DFT results

PBEsol gives TiO2 (anatase, 16 f.u.) with W on 1 of the Ti sites and N on 2 of the O sites (most favorable arrangement found, no external stress) (remark: the same calculation in r2SCAN+rVV10 missed its lab check; these methods wrongly put other TiO2 phases below rutile) an energy relative to rutile of -59.4 meV per formula unit. PBEsol gives α-PbO2-type TiO2 with 1 Mg for Ti and 1 W for Ti in 16 formula units (lowest arrangement found, stress-free) (remark: the same calculation in r2SCAN+rVV10 missed its lab check; these methods wrongly put other TiO2 phases below rutile; the α-PbO2-type cell's phonons weren't tested) an energy relative to rutile of -4.8 meV per formula unit. r2SCAN+rVV10 gives TiO2 (anatase, 16 f.u.) with Pb on 1 of the Ti sites and F on 2 of the O sites (most favorable arrangement found, no external stress) (remark: this method missed its lab check; the rutile cell can't hold a distortion that may lower it; these methods wrongly put other TiO2 phases below rutile) an energy relative to rutile of -70.2 meV per formula unit. LDA predicts that Pb-substituted TiO2 in the brookite phase (1 Pb replacing Ti, 1 O vacancy, 8-f.u. cell) (most favorable arrangement found, no external stress) (remark: the same calculation in r2SCAN+rVV10 missed its lab check; the rutile cell is partly reconstructed; these methods wrongly put other TiO2 phases below rutile; the brookite cell's phonons weren't tested) has an energy relative to rutile of -20.3 meV per formula unit.